## tungsten rhenium boride (WReB4) (#51), (013)-oriented surface
r2SCAN meta-GGA results
surface formation energy: 3.7 J/m^2

## W2FeNiB2 (Pmn21), (120) surface
r2SCAN meta-GGA results
surface formation energy: 3.0 J/m^2

## SrLa2Al3O9 (P-3m1), (10-10) surface
r2SCAN meta-GGA results
work function Φ: 6.4 eV

## indium selenide (In5Se) (#12)
r2SCAN+rVV10 results
shear modulus: 14 GPa
modulus of elasticity in tension: 37 GPa

## OsIr2 intermetallic (#63), (010)-oriented surface
r2SCAN meta-GGA results
work function Φ: 5.3 eV

## K15Ga7Al8O28(NH2)F3 (#1)
HSE06 hybrid DFT results
theoretical smallest direct gap: 5.07 eV
theoretical E_g (with SOC): 5.05 eV
decomposition energy (negative if stable): 23 meV/atom

## CuVMoO6 (P-1), (110) surface
r2SCAN+U+rVV10 results
surface formation energy: 0.7 J/m^2

## Ba2V2Te2O11 (#11), (010)-oriented surface
r2SCAN meta-GGA results
remark: perhaps lowered by a distortion
surface formation energy: 0.5 J/m^2

## LiPt2Al intermetallic (#225), (210)-oriented surface
r2SCAN meta-GGA results
surface formation energy: 1.7 J/m^2

## magnesium cadmium telluride (MgCdTe2) (#122)
HSE06+D3 results
theoretical smallest direct gap: 2.59 eV
theoretical E_g (with SOC): 2.30 eV
mass per unit volume: 4.96 g/cm^3
decomposition energy (negative if stable): 36 meV/atom

## titanium sulfide (Ti3S4) (#164)
r2SCAN+rVV10 results
remark: the magnetic order is undecided
largest site-resolved magnetic moment: 0.56 μB
magnetization: 0.00 T
unsigned degree of spin polarisation at E_F: 0.00 %
magnetic energy difference ΔE = E_other − E_FM (lowest-energy other order): -4 meV per magnetic atom

## cesium silver hafnium sulfide (CsAgHfS3) (#11)
HSE06 hybrid DFT results
theoretical energy band gap: 1.9 eV

## KPb2BiSe2S2 (#166)
r2SCAN meta-GGA results
shear modulus: 22 GPa
modulus of elasticity in tension: 57 GPa

## copper germanide (Cu13Ge2) (#2)
r2SCAN meta-GGA results
bulk modulus B_0: 150 GPa

## AlGeTe (#166)
vdW-DF3-opt2 results
mass per unit volume: 4.43 g/cm^3
decomposition energy (negative if stable): 17 meV/atom

## holmium nickel germanide (HoNiGe3) (#65), (100)-oriented surface, spin-restricted
r2SCAN meta-GGA results
work function Φ: 4.3 eV